{"compound": "Ba3Cu2Se2F4(105) surface", "space_group": "I4/mmm, no. 139", "method": "r²SCAN", "IP [eV]": 2.95}